Calculated properties

r2SCAN molecular dynamics run on H-terminated Si0.5Ge0.5(100)-(2×1), one H per dimer atom, with F replacing H at 4.9 nm⁻², recoil ejection of SiF2 from the surface, COM kick to SiF2 along the outward normal, E_recoil = 5.502 eV, 2 Si-Si bonds to slab, group's Si at depth 3.01 Å from topmost atom, A_cell = 1.22 nm², T = 0 K, one run finished: peak restoring force F_max on SiF2 = 3.50 eV/Å, outward normal displacement Δz of SiF2 at the force maximum = 0.98 Å, angle of departure from the surface normal as the recoiling SiF2 comes clear = 12 °, parallel kinetic energy E∥ of SiF2 on clearing the surface = 0.01 eV, kinetic part of the SiF2 rovibrational energy at escape = 0.21 eV, slab KE as the SiF2 fragment clears the surface = 0.97 eV